Simulation summary

Crystal & System & Theory & Remark & Result \\
\hline
low-density amorphous InGaZnO$_4$ (5.53 g/cm³) & O atom (bonded to 2 In, 1 Ga and 1 Zn; 2.62 Å from the defect) at interstitial H (charge -1; as a hydroxyl; nearest metals Zn at 2.4 Å, Ga at 2.4 Å, Ga at 2.5 Å, Ga at 2.6 Å and In at 2.7 Å) & LAK on r2SCAN geometries & such values missed their lab check; a learned potential made the glass; metals trap two of the electrons, and in HSE06 such forms are almost never as stable as charge +1; includes a lasting rearrangement of the glass & ¹⁷O NMR quadrupolar coupling parameter C_Q 1.82 MHz \\
aqueous [CeF4(OH)(H2O)]²⁻ & octahedral, doublet & ωB97M-V/SMD//B3LYP-D4 with no outer waters & - & HOMO level -7.118 eV; LUMO energy level (E$_{LUMO}$, potentially a diffuse state) 0.614 eV; continuum solvation energy -906.1 kJ/mol; μ (center-of-mass origin) 8.87 D \\